Calculated properties

MACE-MPA-0 (machine-learned potential) gives Ge4MnNi3Y2 [P-4m2, no. 115] an elastic constant C44 of 53.21 GPa, a Poisson's ratio (Hill average) of 0.308, a longitudinal speed of sound in a polycrystal of 4.698 km/s, a transverse speed of sound in a polycrystal of 2.476 km/s and an elastic Debye temperature of 323.1 K. PET-OMat-S (machine-learned potential) gives VMnPt4Al2 [P4mm] an elastic constant C44 of 77.06 GPa, a highest zone-centre vibration of the computed cell of 317.0 cm⁻¹, a Poisson's ratio (Hill average) of 0.321, a longitudinal speed of sound in a polycrystal of 4.606 km/s, a transverse speed of sound in a polycrystal of 2.363 km/s and an elastic Debye temperature of 321.7 K.